Calculated properties

PBE gives nickeline (NiAs) [P63/mmc] a modulus of rigidity (G) of 47 GPa and a Young's modulus of 127 GPa.